First-principles data

Within RPBE//rev-vdW-DF2, SiF3* → SiF2* + F* on the Si-terminated Mo3Si(110) surface is found to have an activation energy from the adsorbed reactant of 0.49 eV. Within LAK on r²SCAN geometries, an O atom (bonded to 3 Ga at 1.89 to 1.94 Å) in amorphous InGaZnO4 cooled from the melt at 270 K/ps (quenched sample no. 1, free of defects) (remark: such values missed their lab check; a learned potential made the glass) is found to have a ¹⁷O quadrupole coupling C_Q (eQV_zz/h) of 4.47 MHz. Mo(CO)3 adsorbed on Mo(110) precovered with 11.4 O per nm² (1.75 nm² cell) was studied in optB88-vdW//rev-vdW-DF2 (remark: the same calculation in rev-vdW-DF2 missed its lab check on clean surfaces; the layer rearranges into a higher form than its reference, and a lower one may exist; the layer has a lower arrangement that the search missed; the clean surface's cell may differ in width), where its ΔΔE_ads vs. clean surface (positive = weaker binding) equals 2.67 eV. a threefold-coordinated N with a dangling bond (bonded to three Ga) near Si3N4/GaN interfaces on polar GaN faces (0.9 Å into the GaN from interface 2, the N face, (000-1), of GaN against Si3N4, total charge 0, reaction: N• + H2 → N-H + H) was studied in DFT-HSE06 (remark: one path at one site in one model; the released atom ends up bonded, not free; the start is hardly a minimum; not checked against measurements), where its E_a (forward) equals 0.02 eV and its ΔE_rxn equals -1.17 eV. the gas-phase dissociative ionization e⁻ + AlEt2Cl → AlEt2⁺ + Cl + 2 e⁻ was studied in CCSD(T)//ωB97X-D3(BJ) (remark: not checked against measurements), where its thermochemical threshold at 0 K equals 11.34 eV. Within PBE0-D3(BJ), the gas-phase reaction Zr(NHiPr)(NMe2)3 → Zr(NMe2)3 + NHiPr is found to have a length of the Zr-N bond to the dissociating ligand before dissociation of 2.057 Å, a total Wiberg-Mayer bond order to the dissociating ligand of 0.99, a relaxed force constant of the bond that breaks of 267 N/m, a q_Bader(leaving ligand) in the reactant of -0.60 e and a bond snapping energy (electronic, unrelaxed fragments) of 419 kJ mol⁻¹. the dissociation of adsorbed SiCl3I into adsorbed SiCl2I and adsorbed Cl on the Si-terminated (021) surface of C49-TiSi2 (indexed with a < c < b) was studied in harmonic transition-state theory on rev-vdW-DF2 (remark: this method missed its lab check on barriers; the surface itself rearranges; a bond is so stretched that an adsorbate may be little more than its pieces), where its log10 of the reverse rate constant in s⁻¹ at 300 °C, per site at unit coverages equals -3.4. Within r²SCAN on r²SCAN+rVV10 geometries, a surface Hf atom (bonded to 5 O, and to 2 F of the adsorbate; 0.4 Å below the adsorbate-free surface's top heavy atom) beside reacted XeF2 (split into Xe (on Hf) and 2 × F (on Hf)) on clean m-HfO2(-111) (adsorbed at a surface density of 0.76 × 10¹⁴ per cm²) (remark: other products may be lower) is found to have a Bader charge on Hf in the ground state of 2.68 e and a Hf Bader charge (core-hole state, incl. hole charge) of 2.84 e. the binding of neutral C3H4O4 to [Sn(OH)4(H2O)2] in water yielding [Sn(C3H2O4)(OH)2(H2O)2] and 2 H2O (ligand, in any protonation state: malonate) was studied in r²SCAN-D4/SMD//B3LYP-D4 with 12 explicit outer waters (remark: not checked against measurements, and ωB97M-V/SMD's mean absolute error on binding constants is 1.8 log units), where its decimal logarithm of the equilibrium constant K at 25 °C equals 5.6. The reaction O-H* + HfCp(NMe2)3 → O-Hf(C5H5)(NMe2)2* + HNMe2 (HfCp(NMe2)3 = (cyclopentadienyl)tris(dimethylamido)hafnium) at a full inhibitor layer of benzotriazole (bound by benzotriazole + OH* → C6H4N3* + H2O; 2.1 per nm²) on amorphous SiO2 surface with an OH density of 4.1 nm⁻² (in-plane cell area 1.45 nm², pressure of the gas 10 Pa) was studied in transition-state theory on rev-vdW-DF2//r²SCAN+rVV10 (remark: not checked against measurements; from a constrained structure, not a true saddle; one patch of a glass that a learned potential made; the slab has a lower form; the top may be a constrained point on the way into the layer; with estimated vibrations), where its log10(r_net / s⁻¹) per site at 150 °C, competing reactions neglected equals 1.0, its log10(r_net / s⁻¹) per site at 250 °C, competing reactions neglected equals 0.2 and its log10(r_net / s⁻¹) per site at 350 °C, competing reactions neglected equals -0.3. the dissociation of adsorbed HCOOH into adsorbed COOH and H on CH2CHCH2-precovered Rh(111) (3.0 CH2CHCH2 per nm²) (in-plane cell area 1.01 nm²) was studied in r²SCAN+rVV10//rev-vdW-DF2 (remark: the same calculation in rev-vdW-DF2 missed its lab check on clean surfaces' barriers; the slab's lower magnetic state isn't used), where its activation energy from the adsorbed reactant equals 0.18 eV and its reverse activation barrier from the separately adsorbed products equals 1.15 eV. gaseous SiH2ClBr (name: bromochlorosilane) was studied in ωB97M-V//ωB97X-D3(BJ), where its change in cation energy upon geometry optimization from the neutral structure equals -0.39 eV. An O atom (bonded to 3 In; 3.58 Å from the defect) at an O vacancy holding one H (charge +1; as H on metal; the missing O was bonded to 3 In and 1 Zn; nearest metals In at 1.9 Å, In at 2.2 Å, In at 2.3 Å, Ga at 3.5 Å and Zn at 3.5 Å) in amorphous InGaZnO_x (In/Ga/Zn molar ratio 2/1/1) was studied in DFT-r2SCAN (remark: not checked against measurements; a learned potential made the glass; includes a lasting rearrangement of the glass; without the cell's charged background, about 0.2 eV higher per unit of positive charge; with the core hole its sign may differ), where its O 1s binding energy shift in the initial-state approximation, relative to the O mean in the pristine film equals -0.18 eV and its O 1s binding energy shift without final-state effects, relative to the same atom in the absence of the defect equals 0.15 eV. Within DFT (LDA), lutetium-doped wurtzite AlN (8.33% of cation sites) ((0001) epitaxial film, biaxial strain of -2%, alloy modelled by one Al44Lu4N48 SQS, spatially uniform P reversal passing through hexagonal BN-like layers) (remark: the same calculation in r2SCAN+rVV10 missed its lab check; real films switch at far lower fields) is found to have an intrinsic E_c from the steepest slope of the path (forward) of 43.0 MV/cm and an ideal coercive field from the steepest point of the switching energy profile, backward of 43.1 MV/cm. The band of the N-C stretch of CH3 bonded to N (mixed with the skeletal bend at N bonded to two C and Hf; the highest in wavenumber of 3 such; one mode per cell) at the reacting site after the step N-H* + Hf(NEtMe)4 → N-Hf(NEtMe)3* + HNEtMe on β-Si3N4(0001) with 6.0 NH2/nm² and 6.0 NH/nm² (in-plane cell area of 1.5 nm²) was studied in r²SCAN+rVV10 (remark: not checked against measurements; the product may have lower forms), where its out-of-plane IR intensity per cell equals 1.1 km/mol. the gas-phase reaction Ti(NMe2)(OMe)3 → TiH(OMe)3 + MeN=CH2 was studied in CCSD(T)//PBE0-D3(BJ) (remark: not checked against measurements), where its ΔH^‡(298 K), single step equals 187.1 kJ mol⁻¹. Within vdW-DF2, HfCp(NMe2)3 adsorbed on bare TiN(111), ending in Ti (molecularly adsorbed at 0.68 per nm²) (remark: the same calculation in r2SCAN+rVV10 missed its lab check; partly dissociated, with a bond stretched by over 18%; at best metastable, as a reacted form is lower in r2SCAN+rVV10) is found to have an adsorption energy, negative when adsorption is favourable of -2.16 eV. Within DFT-HSE06, Au on Si's site next to interstitial O in diamond cubic Si (space group Fd-3m) (charge 0, spin 1/2, about Cs symmetry, nucleus: O with 2 Si at 1.62 to 1.63 Å, part of the defect, 3.79 Å from the atom with the most spin) is found to have a ¹⁷O Fermi contact term of 1.08 MHz, an anisotropic ¹⁷O hyperfine coupling constant b (A∥ = a + 2b) of 0.08 MHz, a C_Q(¹⁷O) of -5.33 MHz, an EFG asymmetry (V_xx − V_yy)/V_zz of 0.39 and a local spin population from Voronoi analysis of 0.004 electrons. Within scalar-relativistic ωB97M-V, an isolated pair of neutral Li and Au atoms (lowest electronic state found, relative to the separate atoms) (remark: not checked against measurements) is found to have a potential energy of interaction with the atoms 0.9 Å apart of 51.13 eV, a potential energy of interaction with the atoms 1 Å apart of 32.22 eV, a potential energy of interaction with the atoms 1.1 Å apart of 20.23 eV, a potential energy of interaction with the atoms 1.2 Å apart of 12.52 eV, a potential energy of interaction with the atoms 1.3 Å apart of 7.471 eV and a potential energy of interaction with the atoms 1.4 Å apart of 4.097 eV. Within rev-vdW-DF2 with HSE06 band edges, As on Hf's site in HfZrO4 (space group Cmmm) (with the pure elements as reservoirs) (remark: not checked against measurements) is found to have a defect formation enthalpy with the Fermi energy at midgap of 7.68 eV and a most stable charge state with the Fermi level at midgap of -1 e. AlBr3 adspecies on the Al termination of Al3Ti(110) was studied in RPBE//rev-vdW-DF2 (remark: the same calculation in rev-vdW-DF2 missed its lab check on binding energies), where its harmonic Gibbs free energy of adsorption at 10 Pa and 200 °C equals 0.02 eV, its harmonic Gibbs free energy of adsorption at 10 Pa and 300 °C equals 0.28 eV and its harmonic Gibbs free energy of adsorption at 10 Pa and 400 °C equals 0.53 eV. Within harmonic transition-state theory on r²SCAN+rVV10//rev-vdW-DF2, the reaction ring-C6* → chain-C6* on Ir(111) (chain-C6: a chain of bare carbon atoms, ring-C6: a ring of bare carbon atoms) (remark: the same calculation in rev-vdW-DF2 missed its lab check on barriers) is found to have a log10 k_fwd (s⁻¹) at 200 °C of -1.2, a log10 k_fwd (s⁻¹) at 300 °C of 1.5, a log10 k_fwd (s⁻¹) at 400 °C of 3.4 and a log10 of the reverse rate coefficient in s⁻¹ at 300 °C of 1.6. Within dielectric-dependent range-separated hybrid r²SCAN, F_ad on free-standing ML β-Sb (remark: such values missed their lab check) is found to have an E(+/0) - E_VBM of 0.60 eV, an E_CBM - E(+/0) of 1.93 eV, an ε(+1/0) − E_vac of -5.03 eV, an E(0/-) - E_VBM of 1.26 eV, an E_CBM - E(0/-) of 1.27 eV and an ε(0/-1) − E_vac of -4.37 eV. The bound O–vacancy pair, with the vacancy on the N site, in HfN (hafnium nitride) (space group #225) (O coordinated by 6 Hf, vacancy formation energy included, O from H2O releasing H2, removed N referenced to elemental N) was studied in DFT-r2SCAN (remark: not checked against measurements), where its solution energy without ZPE correction equals 1.57 eV and its heat of solution with zero-point correction equals 1.33 eV. a free-standing α-Al2O3(01-12) slab (corundum, R-3c) with 14 cation layers (indices based on a 4.8 × 4.8 × 13.0 Å unit cell, bare surfaces) was studied in r²SCAN+rVV10 (remark: not checked against measurements; the k-mesh can miss a band edge), where its bulk-referenced electron affinity (average of the two surfaces) equals 0.13 eV. An N atom (in C8H22MoN4; bonded to 2 C and Mo) of reacted Mo(NMe2)4 (split into C8H22MoN4 (on W) and 2 × H (on W)) on bare (110)-oriented tungsten surface (adsorbed at a surface density of 0.88 × 10¹⁴ per cm²) was studied in PBEsol ΔSCF on r²SCAN+rVV10 geometries (remark: its lab check passed, but had no case like this; other products may be lower; a charge-transfer final state, so the main line may lie higher), where its N 1s core-level binding energy relative to E_F (calibrated against one experimental peak) equals 397.47 eV. a polar o-phase (Pca21) ZrO2 (001) film with 8 layers of metal ions and vacuum on both sides (polar axis: c, supercell: 1×2, negative-to-positive face transfer: 1 O²⁻ per 53 Å²) was studied in r²SCAN+rVV10 (remark: not checked against measurements), where its avg. O bond length (O CN = 2, negative polar face) equals 2.01 Å, its mean Bader charge on O atoms coordinated to 2 cations on the negatively poled surface equals -1.25 e, its avg. O bond length (O CN = 3, negative polar face) equals 2.17 Å, its mean Bader charge on O atoms coordinated to 3 cations on the negatively poled surface equals -1.34 e, its avg. O bond length (O CN = 4, negative polar face) equals 2.23 Å and its mean Bader charge on O atoms coordinated to 4 cations on the negatively poled surface equals -1.39 e. Within DFT-r2SCAN, an unsupported (10-10) film with a thickness of 3.05 nm, made of Ru (space group #194) (26 atomic planes, both surfaces ending in Ru 0.78 Å above the adjacent plane as cut) (remark: not checked against measurements; magnetic here, unlike the bulk, perhaps spuriously) is found to have an excess energy with respect to bulk at 0 K of 0.176 eV per atom and an energy relative to bulk, normalised to the nominal surface area (T = 0 K) of 3.18 J/m2. Within DFT (LDA), hexagonal wurtzite GaN with compensating cation and N vacancies at sublattice site fractions of 4.17% and 4.17% respectively (stress-free Ga46N46 supercell, lowest-barrier unconstrained polarization reversal pathway found in 48 f.u.) (remark: not checked against measurements) is found to have a polarisation switching barrier of 88.6 meV per formula unit. Within HSE06 ΔSCF, an Al atom (bonded to 3 N at 1.88 to 1.91 Å; 1.9 Å from the defect's centre; 6.0 Å into the Al0.25Ga0.75N from the interface at the Ga face (0001) of Al0.25Ga0.75N) at an N vacancy (charge 0; spin moment 1 μB; 6.1 Å into the Al0.25Ga0.75N from the interface at the N face (000-1) of Al0.25Ga0.75N) in a stack of Al2O3 on Al0.25Ga0.75N(0001) (remark: atoms' shifts narrowly missed their lab check; one small model of the interface; the glass has partly ordered; the mean of any spin-split line; includes a move of the unpaired electrons, which photoemission may not show; the frozen core made Al's shifts 12% off in test molecules) is found to have an Al 2p binding energy minus its average over interior sites of the Al0.25Ga0.75N without the defect of 0.15 eV. An In atom (neighbours O at 2.14, 2.16, 2.17 and 2.27 Å; H at 1.79 Å; nearest metal Ga at 2.98 Å; 1.79 Å from the defect) at an O vacancy holding two H (charge +2; as one H on metal and a hydroxyl; the missing O was bonded to 2 In and 1 Zn; nearest metals In at 1.9 Å, Zn at 2.3 Å, In at 2.6 Å, Ga at 2.9 Å and Ga at 3.3 Å) in amorphous InGaZnO_x (In/Ga/Zn molar ratio 3/2/1) was studied in DFT-r2SCAN (remark: not checked against measurements; a learned potential made the glass; without the cell's charged background, about 0.2 eV higher per unit of positive charge; with the core hole its sign may differ), where its In 1s binding energy shift in the initial-state approximation, relative to the In mean in the pristine film equals 0.76 eV and its In 1s binding energy shift without final-state effects, relative to the same atom in the absence of the defect equals 0.26 eV. Within B3LYP-D4/C-PCM, the GaAs model cluster Ga(OH)2(H2O)-AsH2 at the third transition state of its gallium–arsenic bond cleavage by HF in aqueous medium (3 further explicit waters, etchant at 1 mol/L, a path on which the metal first binds the new group; at this point: Ga-As breaks) is found to have a Ga–As(leaving group) distance of 3.048 Å and a modulus of the imaginary frequency ω_i of 37 1/cm.